gaseous Hf(OMe)4(OH2), name: aquatetramethoxohafnium; ωB97X-D3(BJ); vibrational zero-point energy: 5.209 eV
gaseous GaH2(OMe), name: dihydrido(methoxo)gallium; ωB97X-D3(BJ); vibrational zero-point energy: 1.512 eV; lowest harmonic vibrational frequency: 107 cm^-1; largest harmonic wavenumber: 3092 cm^-1
gaseous Ni(CO)3(PH3)⁻, doublet, in loosely held pieces, anion of: tricarbonyl(phosphine)nickel; ωB97X-D3(BJ); vibrational zero-point energy: 1.323 eV
gaseous W(CO)4(PH3)⁺, doublet, cation of: tetracarbonyl(phosphine)tungsten; ωB97X-D3(BJ); vibrational zero-point energy: 1.646 eV
gaseous SiH2(NHtBu)2⁺, doublet, cation of: bis(tert-butylamino)silane (BTBAS); ωB97X-D3(BJ); vibrational zero-point energy: 8.064 eV
gaseous SiH2(tBu)⁻, singlet, anion of: (tert-butyl)dihydridosilicon; ωB97X-D3(BJ); vibrational zero-point energy: 3.683 eV
gaseous Al(iPr)2⁺, singlet, cation of: diisopropylaluminium; ωB97X-D3(BJ); vibrational zero-point energy: 5.096 eV
gaseous BaF2, name: barium difluoride; ωB97X-D3(BJ); vibrational zero-point energy: 0.060 eV
gaseous WEtF5⁻, doublet, anion of: ethylpentafluorotungsten; ωB97X-D3(BJ); vibrational zero-point energy: 2.034 eV
gaseous TaCl2(OEt)⁺, doublet, cation of: dichloro(ethoxo)tantalum; ωB97X-D3(BJ); vibrational zero-point energy: 1.997 eV
gaseous WO2(NH2)2⁺, doublet, cation of: diamidodioxotungsten; ωB97X-D3(BJ); vibrational zero-point energy: 1.552 eV
gaseous B(NH2), name: amidoboron; ωB97X-D3(BJ); vibrational zero-point energy: 0.691 eV
gaseous SnEt, name: ethyltin; ωB97X-D3(BJ); vibrational zero-point energy: 1.726 eV; lowest harmonic vibrational frequency: 176 cm^-1; largest harmonic wavenumber: 3118 cm^-1
gaseous CF3COF⁺, doublet, cation of: trifluoroacetyl fluoride; ωB97X-D3(BJ); vibrational zero-point energy: 0.681 eV; lowest harmonic vibrational frequency: 28 cm^-1; largest harmonic wavenumber: 2028 cm^-1
gaseous AlH2Cl⁺, doublet, cation of: chlorodihydridoaluminium; ωB97X-D3(BJ); vibrational zero-point energy: 0.281 eV
gaseous SnH2(vinyl)⁻, singlet, anion of: dihydrido(vinyl)tin; ωB97X-D3(BJ); vibrational zero-point energy: 1.423 eV; lowest harmonic vibrational frequency: 98 cm^-1; largest harmonic wavenumber: 3140 cm^-1
gaseous Ta(NMe2)2⁻, triplet, anion of: bis(dimethylamido)tantalum; ωB97X-D3(BJ); vibrational zero-point energy: 4.388 eV
gaseous SiH3Br⁻, doublet, anion of: bromosilane; ωB97X-D3(BJ) (remark: the ion is at best metastable); vibrational zero-point energy: 0.609 eV; lowest harmonic vibrational frequency: 148 cm^-1; largest harmonic wavenumber: 2146 cm^-1
gaseous SiHCl2, name: dichlorosilyl radical; ωB97X-D3(BJ); vibrational zero-point energy: 0.307 eV
gaseous HfCp2⁻, quartet, anion of: bis(cyclopentadienyl)hafnium; ωB97X-D3(BJ) (remark: more diffuse functions might bind the anion more); vibrational zero-point energy: 4.511 eV
gaseous HfCl2Br⁻, singlet, anion of: bromodichlorohafnium; ωB97X-D3(BJ); vibrational zero-point energy: 0.064 eV
gaseous BCl2Br, name: bromodichloroborane; ωB97X-D3(BJ); vibrational zero-point energy: 0.198 eV
gaseous InMe2(CF3)⁻, doublet, anion of: dimethyl(trifluoromethyl)indium; ωB97X-D3(BJ); vibrational zero-point energy: 2.231 eV
gaseous SiI⁻, triplet, anion of: iodosilylidyne radical; ωB97X-D3(BJ); vibrational zero-point energy: 0.017 eV; harmonic frequency ω_e: 273 cm^-1
gaseous WCl2(OH), name: dichloro(hydroxo)tungsten; ωB97X-D3(BJ); vibrational zero-point energy: 0.428 eV; lowest harmonic vibrational frequency: 94 cm^-1; largest harmonic wavenumber: 3828 cm^-1
gaseous TaF5(PMe3), name: pentafluoro(trimethylphosphine)tantalum; ωB97X-D3(BJ); vibrational zero-point energy: 3.447 eV
gaseous GaMe, name: methylgallium; ωB97X-D3(BJ); vibrational zero-point energy: 0.918 eV; lowest harmonic vibrational frequency: 490 cm^-1; largest harmonic wavenumber: 3106 cm^-1
gaseous SiH2Br2⁻, doublet, anion of: dibromosilane; ωB97X-D3(BJ); vibrational zero-point energy: 0.475 eV; lowest harmonic vibrational frequency: 116 cm^-1; largest harmonic wavenumber: 2196 cm^-1
gaseous MoOI2⁻, doublet, anion of: diiodooxomolybdenum; ωB97X-D3(BJ); vibrational zero-point energy: 0.114 eV
gaseous CuCp(NCMe)⁺, doublet, cation of: (acetonitrile)(cyclopentadienyl)copper; ωB97X-D3(BJ); vibrational zero-point energy: 3.488 eV
gaseous TaCl5⁻, doublet, anion of: tantalum pentachloride; ωB97X-D3(BJ); vibrational zero-point energy: 0.152 eV; lowest harmonic vibrational frequency: 15 cm^-1; largest harmonic wavenumber: 375 cm^-1
gaseous Ga(NH3), name: amminegallium; ωB97X-D3(BJ); vibrational zero-point energy: 0.974 eV; lowest harmonic vibrational frequency: 181 cm^-1; largest harmonic wavenumber: 3636 cm^-1